Calculated properties

- H-covered Ru(0001) (θ = 1 ML, fcc sites), surface Ru atom (bonded to 2 H and 9 Ru; level with the adsorbate-free surface's top heavy atom; one of 3 alike) beside reacted atomic F (turned into HF (with H from the slab, with no bond to the surface)), areal coverage of 0.99 per square nanometer: r²SCAN on r²SCAN+rVV10 geometries (remark: other products may be lower) ground-state Bader charge of Ru 0.10 e, final-state Bader charge of Ru, including the core-hole charge -0.20 e
- bare, unpassivated (110) RuAl, surface Ru atom (bonded to H, 6 Al and 4 Ru; level with the adsorbate-free surface's top heavy atom; one of 2 alike) beside reacted H2S (split into S (on Al and Ru) and 2 × H (on Ru)), areal coverage of 1.00 per square nanometer: r²SCAN on r²SCAN+rVV10 geometries (remark: other products may be lower) ground-state Bader charge of Ru -1.63 e, final-state Bader charge of Ru, including the core-hole charge -1.49 e